According to r2SCAN+rVV10, BiSn2Te4 (Fdd2, orthorhombic) has a computed bandgap energy of 0.0 eV.
According to r2SCAN+rVV10, RhSnS4 (P2/m, monoclinic) has a computed bandgap energy of 0.0 eV.
According to r2SCAN+rVV10, Ba2YUS6 (P21/c, monoclinic) has a computed bandgap energy of 1.4 eV.
At the r2SCAN+U level, SrMn3O(PO4)3 (P21/m, monoclinic) shows a computed bandgap energy of 0.9 eV.
According to HSE06 hybrid DFT, (O2)Zn2F6 (P2/c, monoclinic) has a computed bandgap energy of 0.5 eV.
According to HSE06 hybrid DFT, Na2AgBi (Cmcm) has a computed bandgap energy of 0.8 eV.
According to r2SCAN meta-GGA, Fe3Pd13 (Amm2, orthorhombic) has a computed bandgap energy of 0.0 eV.
According to r2SCAN meta-GGA, Pt3CuZn (C2/c, monoclinic) has a computed bandgap energy of 0.0 eV.
According to HSE06 hybrid DFT, Yb4Mg4Fe3H22 (P-43m) has a computed bandgap energy of 1.9 eV.
According to r2SCAN meta-GGA, VRh4Ga3 (P4/mmm, tetragonal) has a computed bandgap energy of 0.0 eV.
At the r2SCAN+rVV10 level, Nd3N2SeBr (Pnma, orthorhombic) (remark: 4f levels left out) shows a computed bandgap energy of 1.3 eV.
Measurements on YHO (fcc) find an optical gap of 3.6 eV (film, direct allowed transitions, approximate value). At the HSE06 hybrid DFT level, cubic YHO (F-43m) shows a computed bandgap energy of 5.0 eV.
According to r2SCAN meta-GGA, Y2RuSnC (P4/mmm, tetragonal) has a computed bandgap energy of 0.0 eV.
At the r2SCAN+rVV10 level, CsLiPb2Br6 (R3) shows a computed bandgap energy of 3.0 eV.
At the HSE06 hybrid DFT level, OsI2F2 (Cmmm, orthorhombic) shows a computed bandgap energy of 1.7 eV.
At the r2SCAN meta-GGA level, La2AuGa12 (P4/nbm, tetragonal) shows a computed bandgap energy of 0.0 eV.
According to r2SCAN meta-GGA, Li4Rh2TlIn (P-4m2, tetragonal) has a computed bandgap energy of 0.0 eV.
According to HSE06 hybrid DFT, K3Y2ScS6 (C2/m, monoclinic) has a computed bandgap energy of 3.1 eV.
At the HSE06 hybrid DFT level, TlBiMgBr6 (P-31c, trigonal) shows a computed bandgap energy of 3.7 eV.
According to HSE06 hybrid DFT, CoF3 (P4/mbm) has a computed bandgap energy of 4.2 eV.
According to r2SCAN+rVV10, LiTl3Pa2Te6 (C2/m, monoclinic) has a computed bandgap energy of 0.8 eV.
According to r2SCAN meta-GGA, YZn10Ga2 (Fmmm, orthorhombic) has a computed bandgap energy of 0.0 eV.
At the HSE06 hybrid DFT level, C8H8Cu2Mo4N4O13 (P-1, triclinic) shows a computed bandgap energy of 1.9 eV.
At the HSE06 hybrid DFT level, RhTi4S8 (C2/m, monoclinic) shows a computed bandgap energy of 0.0 eV.
At the HSE06 hybrid DFT level, C3H4BrCdN3S (P21/c) shows a computed bandgap energy of 4.5 eV.
At the HSE06 hybrid DFT level, TlAgHgS2 (C2/m, monoclinic) shows a computed bandgap energy of 1.0 eV.
According to HSE06 hybrid DFT, LaAl3AmO7 (P21, monoclinic) has a computed bandgap energy of 1.2 eV.
At the HSE06 hybrid DFT level, C8H6Br2CdN4 (Cmcm, orthorhombic) shows a computed bandgap energy of 2.8 eV.
At the HSE06 hybrid DFT level, SrCrThN4 (P21/m, monoclinic) shows a computed bandgap energy of 2.7 eV.
According to HSE06 hybrid DFT, WSF4 (Pca21, orthorhombic) has a computed bandgap energy of 4.2 eV.
According to HSE06 hybrid DFT, Rb5CuAs2 (P63/mmc, hexagonal) has a computed bandgap energy of 0.7 eV.
According to HSE06 hybrid DFT, matlockite-type SrBrF (P4/nmm) has a computed bandgap energy of 6.5 eV.